Q: What does PBEsol ΔSCF on r²SCAN+rVV10 geometries give for an N atom (bonded to C and N, and to Ru of the surface) of intact adsorbed 1,2,4-triazole on Ru(0001) fully covered with fcc-site H (adsorbed at a surface density of 0.99 × 10¹⁴ per cm²) (remark: not checked against measurements)?
A: The core-level N 1s binding-energy shift (relative to N bonded to C and N in gaseous triazole, after adding the adsorbate-free surface's work function) is -0.87 eV.

Q: What does PBEsol ΔSCF on r²SCAN geometries give for germanium incorporated on the gallium sublattice next to an interstitial hydrogen atom in wurtzite gallium mononitride (space group P6_3mc, #186) (charge 0, atom: N with 3 Ga at 1.98 Å and 1 Ge at 2.02 Å, 2.0 Å from the defect) (remark: such values missed their lab check)?
A: The core-level N 1s binding-energy shift (relative to the perfect crystal) is 0.18 eV.

Task: estimate the HSE06 ΔSCF on r²SCAN+rVV10 geometries result for an N atom (bonded to 2 C and Si, and to Ga of the surface) of intact adsorbed SiH(NMe2)3 on amorphous InGaZnO4 surface with OH at an areal density of 6.9 nm⁻² (adsorbed at a surface density of 0.86 × 10¹⁴ per cm²) (remark: not checked against measurements; one small patch, and a learned potential made the glass; the surface is metastable, as it has a lower form; at best metastable, as a reacted form is lower).
Answer: core-level N 1s binding-energy shift (relative to N bonded to 2 C and Si in gaseous SiH(NMe2)3) 0.44 eV

Q: What does PBEsol ΔSCF on r²SCAN+rVV10 geometries give for an N atom (bonded to 2 C and Si, and to Al of the surface) of intact adsorbed SiMe3(NMe2) on amorphous Al2O3 with 7.2 F atoms/nm² (adsorbed at a surface density of 0.90 × 10¹⁴ per cm²) (remark: not checked against measurements; one small patch, and a learned potential made the glass; the surface is metastable, as it has a lower form; a bond of the surface opens)?
A: The core-level N 1s binding-energy shift (relative to N bonded to 2 C and Si in gaseous SiMe3(NMe2)) is 2.32 eV.